First-principles data

Q: What does PBEsol give for InAl$_{2}$Sb$_{2}$As (space group Imm2, #44)?
A: The mass density is 4.685 g/cm^3, the mean NN distance is 2.612 angstrom, the lattice constant a is 4.325 angstrom, the b is 4.352 angstrom, the cell parameter along the c axis is 18.35 angstrom and the average distance from the Sb site to its 4 nearest neighbors is 2.690 angstrom.

Q: What does r2SCAN give for NaSrNbBiO$_{6}$ (space group F$\bar{4}$3m, #216)?
A: The mass density is 5.893 g/cm^3, the mean NN distance is 2.185 angstrom, the lattice constant a is 8.306 angstrom and the average distance from the Sr site to its 12 nearest neighbors is 2.939 angstrom.

Q: What does PBEsol give for KLaZrRuO$_{6}$ (space group F$\bar{4}$3m, #216)?
A: The mass density is 6.048 g/cm^3, the mean NN distance is 2.136 angstrom, the lattice constant a is 8.000 angstrom and the average distance from the Zr site to its 6 nearest neighbors is 2.049 angstrom.

Q: What does PBE+D3(BJ) give for AuGaSTe (space group R3m, #160)?
A: The mass density is 6.896 g/cm^3, the mean NN distance is 2.420 angstrom and the lattice constant a is 4.207 angstrom.

Q: What does PBEsol give for LiCrO$_{2}$ (lithium chromium oxide) (space group C2/m, #12)?
A: The mass density is 4.455 g/cm^3, the mean NN distance is 2.002 angstrom, the lattice constant a is 4.853 angstrom, the b is 2.905 angstrom, the cell parameter along the c axis is 5.078 angstrom and the cell angle beta (conventional cell) is 108.8 °.

Task: estimate the PBEsol result for LiZn (space group P4/mmm, #123).
Answer: mass density 4.243 g/cm^3, lattice constant a 2.980 angstrom, cell parameter along the c axis 3.186 angstrom and average distance from the Li site to its 12 nearest neighbors 2.755 angstrom

Q: What does PBE+D3(BJ) give for CuHgCl$_{4}$ (space group P$\bar{4}$m2, #115)?
A: The mass density is 4.395 g/cm^3, the mean NN distance is 2.391 angstrom, the lattice constant a is 4.031 angstrom, the cell parameter along the c axis is 9.440 angstrom and the average distance from the Cu site to its 4 nearest neighbors is 2.251 angstrom.

Task: estimate the PBE result for MnFe$_{3}$Pd$_{2}$Co$_{2}$ (space group P4mm, #99).
Answer: mass density 8.887 g/cm^3, mean NN distance 2.543 angstrom, lattice constant a 2.811 angstrom, cell parameter along the c axis 13.08 angstrom and average distance from the Co site to its 12 nearest neighbors 2.581 angstrom

Q: What does PBEsol give for ordered PdGe$_{0.5}$Si$_{0.5}$ (space group P2$_{1}$, #4)?
A: The mass density is 8.726 g/cm^3, the mean NN distance is 2.477 angstrom, the lattice constant a is 4.948 angstrom, the b is 4.701 angstrom, the cell parameter along the c axis is 5.163 angstrom and the cell angle beta (conventional cell) is 96.44 °.

Task: estimate the PBE result for BaPbSn2O6 (space group P4/mmm) (P4/mmm order with 67% unlike pairs).
Answer: mass density 7.835 g/cm^3 and mean NN distance 2.250 angstrom

Task: estimate the PBE result for δ-WN (space group P-6m2).
Answer: mass density 15.87 g/cm^3, mean NN distance 2.203 angstrom, lattice constant a 2.866 angstrom, cell parameter along the c axis 2.909 angstrom and average distance from the N site to its 6 nearest neighbors 2.203 angstrom
In the lab, it shows a density of 15940 kg/m³ (hexagonal) and a = 2.899, c = 2.832 Å (MoC type, hexagonal).

Q: What does LDA give for ReMoO6 (space group P4/mmm)?
A: The mass density is 5.989 g/cm^3 and the mean NN distance is 1.857 angstrom.